First-principles data

1. BeZnTe2 (space group #160): r2SCAN shifted to the HSE06 gap + SOC calculated E_onset − Eg 0.66 eV, energy at which direct absorption first reaches 10 per micrometre 3.68 eV, direct optical absorption coefficient α at λ = 589 nm 0.00 per μm, theoretical maximum power conversion efficiency of a 0.5 μm thick solar cell from direct absorption 4.3 %